{"compound": "am-Ga2O3", "system": "Ga atom (bonded to 5 O at 1.82 to 2.10 Å), sample 8, generated by quenching, no defect introduced", "method": "LAK on r²SCAN geometries", "remark": "such values missed their lab check; a learned potential made the glass", "C_Q(⁷¹Ga) [MHz]": -15.4}
{"compound": "clean GaAs(110), strained by −3.0% in its plane", "system": "reaction Ga(CH3)3(g) → Ga(CH3)2* + CH3* (dissociative adsorption; Ga(CH3)2 goes to the As atom and CH3 to the Ga atom) at two bonded surface atoms (bare Ga and bare As), 1.27 nm² cell", "method": "r²SCAN+rVV10", "interatomic distance of the newly created Ga-As bond in the reaction product [Å]": 2.43, "interatomic distance of the newly created C-Ga bond in the reaction product [Å]": 1.97}
{"compound": "reaction Mo(N(CH3)2)4* → Mo(CH3NCH2)(N(CH3)2)3* + H* on Si-terminated Mo5Si3(110)", "method": "harmonic transition-state theory on RPBE//rev-vdW-DF2", "log₁₀ of the forward rate constant k_f (s⁻¹) at 200 °C": 2.2, "log₁₀ of the forward rate constant k_f (s⁻¹) at 300 °C": 4.1, "log₁₀ of the forward rate constant k_f (s⁻¹) at 400 °C": 5.5, "log10(k_rev/s⁻¹) at 300 °C, per site at unit coverages": 7.9, "log10 of the reaction probability per gas-surface collision at 300 °C": -18.6}
{"compound": "SiH3N(CH3)2* → SiH2N(CH3)2* + H* on TaSi2(10-12), Si-terminated, 7.9 CH3O nm⁻² precoverage", "system": "in-plane cell area 1.53 nm²", "method": "RPBE//rev-vdW-DF2", "remark": "the surface itself rearranges; the layer rearranges into a lower form than its reference; an adsorbed state may be short-lived; it may split as it lands; the layer has a lower arrangement that the search missed; counts from the reactant's rearranged layer; the top may be too high, as its layer is in a higher form than the reactant's; the search may have missed a lower arrangement of the layer; may include a further rebuilding of the surface; the reactant is unbound in this method, so this means little", "E_TS − E_IS, with the adsorbed reactant as initial state [eV]": 2.78}
{"compound": "Nb2N", "space_group": "P-31m", "system": "interstitial F, under 1 bar of F2, if no compound forms", "method": "PBEsol on rescaled r²SCAN geometries", "remark": "not checked against measurements; beyond the dilute limit, so only a formal value", "log₁₀ solubility of F (F/host atomic ratio) at 100 °C": 0.1}
{"compound": "an intermediate of the gas-phase ligand exchange MoCl4 + Al(C2H5)3 → Mo(C2H5)Cl3 + Al(C2H5)2Cl", "system": "triplet, with both the old and the new bonds", "method": "PBE0-D3(BJ)//ωB97X-D3(BJ) (ωB97X-V for some structures)", "remark": "not checked against measurements", "H_rel (298 K, separated reactants as zero) [kJ mol⁻¹]": -108.7}
{"compound": "amorphous Al2O3 on amorphous In3GaZn2O8", "system": "O vacancy (charge 0; 6.8 Å into the amorphous In3GaZn2O8 from the interface; nearest its centre are O at 1.5 Å, Zn at 1.6 Å and Zn at 2.0 Å) in a stack", "method": "PBEsol on HSE06 geometries", "remark": "atoms' shifts narrowly missed their lab check; one small model of the interface; includes a wider rearrangement of the stack; atoms move off their sites", "defect-induced initial-state O 1s core-level shift for one atom 1.5 Å from the defect center [eV]": -0.41, "defect-induced initial-state Zn 2p core-level shift for one atom 1.6 Å from the defect center [eV]": 0.39, "defect-induced initial-state Zn 2p core-level shift for one atom 2.0 Å from the defect center [eV]": 0.34, "defect-induced initial-state O 1s core-level shift for one atom 2.5 Å from the defect center [eV]": 0.00, "defect-induced initial-state Ga 2p core-level shift for one atom 2.6 Å from the defect center [eV]": -0.49, "defect-induced initial-state Zn 2p core-level shift for one atom 2.6 Å from the defect center [eV]": -0.02}
{"compound": "amorphous ternary oxide containing indium and zinc in a mole ratio of 1 to 1", "system": "O atom (neighbours Zn at 1.93 Å (which has 4 O), In at 2.06 Å (5 O), In at 2.19 Å (6 O), In at 2.52 Å (5 O)), quenched sample #6, defects: none, rearranged to lower energy, broadening: 1 eV, energy calibration: measured ZnO peak", "method": "r²SCAN with a full core hole", "remark": "such values missed their lab check; a learned potential made the glass", "O K-edge absorption onset at a cross section of 0.25 Mb [eV]": 530.87, "absorption-weighted mean photon energy ⟨E⟩ at the O K edge from 528 to 548 eV [eV]": 538.31, "O K-edge NEXAFS peak position (1st of 3) [eV]": 532.5, "E_peak (O K-edge XAS, 2nd of 3 peaks) [eV]": 534.1, "O K-edge absorption peak energy (3rd of 3 peaks) [eV]": 538.8}